First-principles data

- (010)-oriented monoclinic HfO<sub>2</sub> between two (001)-oriented TiN electrodes with O added at an areal density of 3.7 nm⁻², O atom (bonded to 3 Hf at 2.01 to 2.15 Å; 2.7 Å from the defect's centre; 4.3 Å into the monoclinic HfO2(010) from the electrode's outer plane) at N on O's site (2.1 Å into the monoclinic HfO2(010) from the electrode's outer plane) in a stack: r2SCAN ΔSCF (remark: atoms' shifts narrowly missed their lab check; one small model of the interface; the shift's zero is unsure by a few tenths of an eV) core-level O 1s binding-energy shift (relative to the mean line 3 to 5.5 Å from the metal in the monoclinic HfO2(010) without the defect) -0.42 eV
- cubic yttrium sesquioxide (Ia-3, cubic), H–Ge defect pair (H<sub>i</sub>–Ge<sub>Y</sub>), charge 0, on the Y site with 6 O at 2.28 Å, atom: O with 1 H at 1.00 Å and 3 Y at 2.27 to 2.39 Å, 1.0 Å from the defect: PBEsol ΔSCF on r2SCAN geometries (remark: such values missed their lab check) core-level O 1s binding-energy shift (relative to the perfect crystal) 1.41 eV
- In-Ga-O in the amorphous phase (In:Ga at. ratio 1:2), O atom (neighbours Ga at 1.81 Å (which has 4 O), In at 2.08 Å (5 O), In at 2.26 Å (5 O); 2.54 Å from the defect) at an O vacancy (charge 0; the missing O was bonded to 2 In and 1 Ga; nearest metals Ga at 1.5 Å, In at 1.8 Å, In at 2.3 Å, Ga at 3.4 Å and Ga at 3.4 Å): r2SCAN ΔSCF (remark: not checked against measurements; a learned potential made the glass) core-level O 1s binding-energy shift (relative to its element's mean in the defect-free film) -0.45 eV
- SiO<sub>2</sub>/Si(001) interface, O atom (bonded to 2 Si at 1.61 to 1.62 Å with an angle of 138°; 3.8 Å from the defect's centre; 0.3 Å into the Si from the interface) at C on Si's site with added H (charge 0; spin moment 1 μB; 3.7 Å into the Si from the interface) in a stack: HSE06 ΔSCF (remark: atoms' shifts narrowly missed their lab check; one small model of the interface; the mean of any spin-split line) core-level O 1s binding-energy shift (relative to the same atom without the defect) -0.02 eV
- m-HfO<sub>2</sub>(001) on a-SiO<sub>2</sub>, O atom (bonded to 1 Si at 1.62 Å and 1 Hf at 1.97 Å with an angle of 105°; 3.2 Å from the defect's centre; 0.4 Å into the amorphous SiO2 from the interface) at an O vacancy with 2 Al in place of 2 Hf beside it (charge -2; 1.3 Å into the monoclinic HfO2 from the interface) in a stack: r2SCAN ΔSCF on HSE06 geometries (remark: atoms' shifts narrowly missed their lab check; one small model of the interface; includes a wider rearrangement of the stack; includes this model's interface dipole) core-level O 1s binding-energy shift (relative to the mean line inside the monoclinic HfO2 without the defect) -1.16 eV
- HfO<sub>2</sub>/SiO<sub>2</sub>/Si(001), O atom (bonded to 2 Si at 1.60 to 1.65 Å with an angle of 154°; 2.5 Å from the defect's centre; at the Si/SiO2 interface at the channel's upper face) at interstitial H (charge +1; 0.9 Å into the Si from the Si/SiO2 interface at the channel's upper face) in a stack: r2SCAN ΔSCF on HSE06 geometries (remark: atoms' shifts narrowly missed their lab check; one small model of the interface) core-level O 1s binding-energy shift (relative to the same atom without the defect) 0.89 eV
- hydroxylated hexagonal La<sub>2</sub>O<sub>3</sub>(0001) (10.0 OH/nm²), surface O atom (bonded to 2 La, and to Ta of the adsorbate; 0.1 Å below the adsorbate-free surface's top heavy atom) beside the adsorbed product of the step O-H* + Ta(NtBu)(NEt2)3 → O-Ta(NtBu)(NEt2)2* + HNEt2, coverage 0.83 per nm²: PBEsol ΔSCF on r2SCAN+rVV10 geometries (remark: its lab check passed, but had no case like this; one of several forms of this termination; the surface is metastable, as it has a lower form; the substrate's O line converged slowly; the product may have lower forms; a little less sure, as it converged slowly) core-level O 1s binding-energy shift (relative to the substrate's own line) 0.59 eV
- amorphous In-Ga-Zn-O (In:Ga:Zn = 2:1:3), O atom (neighbours Ga at 1.84 Å (which has 4 O), Ga at 1.86 Å (5 O), Zn at 1.92 Å (3 O); 2.78 Å from the defect) at interstitial H (charge -1; as H on metal; nearest metals Zn at 1.6 Å, Zn at 1.7 Å, Ga at 2.5 Å, Zn at 2.5 Å and Ga at 3.0 Å): LAK ΔSCF on r2SCAN geometries (remark: not checked against measurements; a learned potential made the glass; usually not the lowest form at this charge; without the cell's charged background, about 0.2 eV higher per unit of positive charge) core-level O 1s binding-energy shift (relative to its element's mean in the defect-free film) 0.22 eV